First-principles data

* MgO (magnesium oxide), interstitial H neighboring Al at the Mg position (H(i)–Al(Mg)), charge +1, spin 1/2, about Cs symmetry, nucleus: O with 1 H at 1.91 Å and 6 Mg at 2.06 to 2.18 Å, 1.91 Å from the atom with the most spin, mean of 2 alike: r²SCAN on HSE06 geometries (remark: this charge is never the stable one; in a test radical the isotropic part was over 25% off the all-electron value) isotropic ¹⁷O hyperfine coupling a -94.2 MHz, axial ¹⁷O hyperfine coupling b (A∥ = a + 2b) -21.8 MHz
* monoclinic zirconia, Ni at the Zr position (NiZr), charge +2, spin 1, about C1 symmetry, nucleus: O with 3 Zr at 2.03 to 2.21 Å, 2.79 Å from the atom with the most spin: HSE06 (remark: a lower, rearranged state exists) isotropic ¹⁷O hyperfine coupling a -4.11 MHz, axial ¹⁷O hyperfine coupling b (A∥ = a + 2b) -3.40 MHz, net spin on the atom (in its Voronoi cell) 0.040 electrons, net s spin on the atom (in its PAW sphere) 0.001 electrons, net p spin on the atom (in its PAW sphere) 0.037 electrons